Formula  Space group  Functional  Result
YScNiPt  F-43m  r2SCAN  450 nm reflectance 31 %; 550 nm reflectance 45 %; 633 nm reflectance 51 %; 650 nm reflectance 52 %
triclinic C14H13BN6ORuS  P-1  r2SCAN+rVV10 shifted to the HSE06 gap  direct absorption onset at α = 1 μm⁻¹ 3.66 eV; calculated absorption threshold measured from the band-gap energy 0.03 eV; direct absorption onset at α = 10 μm⁻¹ 3.66 eV; direct absorption coefficient at 589 nm 0.00 per μm; limiting efficiency of a 0.5-micrometre-thick solar cell based on the direct absorption spectrum 0.5 %
monoclinic Ca2Sn3SrTe6  C2/m  r2SCAN+rVV10  average Sr Bader charge 1.44 e; average Ca Bader charge 1.46 e; average Sn Bader charge 0.79 e; average Te Bader charge -1.12 e
monoclinic LiNa3O6Zr2  C2/m  r2SCAN  Zr 4d PDOS per atom integrated over occupied states 1.8; Zr 4d-band center vs. VBM (occupied states) -2.40 eV; O 2p PDOS per atom integrated over occupied states 5.1; O 2p-band center vs. VBM (occupied states) -1.36 eV
KAmO2(CO3)  P63/mmc  r2SCAN  conduction-band effective mass 19.00 mₑ
monoclinic Cl4PuSr  C2/c  r2SCAN+rVV10  minimum plutonium–chlorine bond distance d_min 2.91 angstrom; minimum strontium–chlorine bond distance d_min 2.98 angstrom
monoclinic Ag2Cu2Zn3  C2/m  r2SCAN  unscreened Drude plasma energy 8.69 eV; lowest principal unscreened plasma frequency 8.01 eV; lowest plasmon energy 10.05 eV; plasmonic quality factor −ε1/ε2 at 633 nm 2.6; solar absorptance of an opaque sample 18 %; VLT (10 nm film) 41 %
monoclinic ordered CuTe0.5Se1.5  Cc  r2SCAN  calculated direct band gap 0.87 eV; calculated SOC-corrected band gap 0.42 eV